First-principles data

When Cd5OS4 (I-4m2, tetragonal) is calculated with r2SCAN meta-GGA, the ΔHf is -0.9 eV per atom.
We ran r2SCAN meta-GGA on a (21-30)-oriented surface of Sr-Co-Ga-Al compound SrCo2Ga3Al6 (P6/mmm, hexagonal) (spin-paired calculation) and found that its specific surface energy is 1.4 J m⁻².
We ran Meep, on r2SCAN with the gap of HSE06 on Ca2PdH4 (Pnma) and found that its WGP extinction ratio at 193 nm is 16.9 dB and its transmittance of the wire-grid polariser at a wavelength of 193 nm is 29 %.
When the indium antimonide In4Sb3 (R-3m, rhombohedral) is calculated with r2SCAN meta-GGA, the Fermi velocity (RMS average) is 8.23 10⁵ m/s, the plasma frequency ωp along a is 5.57 eV, the ħω_p,b is 5.57 eV and the ωp,c is 5.47 eV.
When Ga2SbO4F2 (P42/mnm, tetragonal) is calculated with a learned potential, on a structure that the potential relaxed and DFT didn't, the MLIP-relaxed volume (no DFT relaxation) is 11.24 A^3/atom, the MLIP formation energy (MLIP-relaxed structure, no DFT relaxation) is -1.975 eV per atom and the MLP-predicted formation energy with respect to competing phases for a structure relaxed by the MLP only, without DFT is 278 meV/atom.
We ran GGA-PBEsol on NiGe2SiO7 (P1, triclinic) and found that its magnetic moment per atom is 0.0 μ_B/atom.
When ordered AuCd0.75Zn0.25 (Im-3m, cubic) is calculated with r2SCAN, from the Fermi surface, the ⟨ωp⟩ is 8.75 eV.
We ran Boltzmann equation in PET-MAD, on a structure that the potential relaxed and DFT didn't on the indium sulfide InS (Pnnm, orthorhombic) (temperature: 300) and found that its wave-like tunneling fraction of κL at 300 K from the Boltzmann transport equation with a machine learning potential is 0.91 %, its MLIP-BTE ratio of four-phonon to total scattering for heat-conducting modes at T = 300 K is 5.4 %, its cutoff MFP giving half of the total lattice thermal conductivity at 300 K by the BTE with a machine-learned force field is 82.2 nm, its BTE-calculated a-axis lattice thermal conductivity κL at T = 300 K using a machine learning potential (MLP) is 3.55 W/(m·K), its MLIP-based phonon thermal conductivity in the b direction at 300 K from Boltzmann transport theory is 7.09 W/(m·K) and its lattice contribution to the c-axis thermal conductivity at 300 K from Boltzmann transport theory with a machine learning potential (MLP) is 10.44 W/(m·K).